First-principles data

When YCo5Ga7 (Imm2) is calculated with r2SCAN with spin–orbit coupling, the Y orbital moment for magnetization along the b axis is -0.010 μ_B and the orbital moment per Y atom (M ∥ c) is -0.006 μ_B.